a free-standing (011) film of 8 cation layers cut from polar orthorhombic (Pca21) ZrO2, polar axis c, with 4 H2O taken up on each face per 38 Å² cell / one-shot HSE06 on r²SCAN+rVV10 orbitals and geometries (remark: the same calculation in r2SCAN+rVV10 missed its lab check; includes the effect of the field from its faces' net charge; rough, as the bare film leaves this phase) / energy of adsorption on the initially bare film, per H₂O (negative when energetically favoured) -0.815 eV
substrate-free Hf₀.₅Zr₀.₅O₂ film with a thickness of 6 cation layers, cut parallel to the (001) plane of the polar Pca21 crystal, polar axis c, Hf and Zr in alternate planes, with 1 × (3 O replaced by 2 N) on each face per 26 Å² cell, faces named by its polarization as cut / r²SCAN on r²SCAN+rVV10 geometries (remark: not checked against measurements; the film left that phase as it relaxed, and what it became depends on the search; rough, as the bare film leaves this phase) / substitution energy relative to the bare film per 3 O replaced with 2 N, with NH₃ as reactant and H₂O as product (negative if favourable) 5.659 eV
substrate-free HfO₂ film with a thickness of 8 cation layers, cut parallel to the (011) plane of the polar Pca21 crystal, polar along c, each face carrying 3 NH₃ per 37 Å² surface cell / PBEsol on r²SCAN+rVV10 geometries (remark: not checked against measurements; includes the effect of the field from its faces' net charge; rough, as the bare film leaves this phase) / energy of adsorption on the initially bare film, per NH₃ (negative when energetically favoured) -0.724 eV